1. regular Si-Si bond with an added O atom near the SiO₂/relaxed Si₀.₂₅Ge₀.₇₅(001) interface, located in Si₀.₂₅Ge₀.₇₅, interface 2 at a distance of 0.7 Å: HISS (remark: one site in one model; not checked against measurements) energy change upon passivation, with atoms supplied by or released as O₂ molecules and the Fermi energy at the center of the Si₀.₂₅Ge₀.₇₅ bandgap (negative when exothermic) -4.47 eV, passivation reaction energy (negative if exothermic) from H2O, releasing H2 (Fermi level at mid-gap of Si0.25Ge0.75) -1.71 eV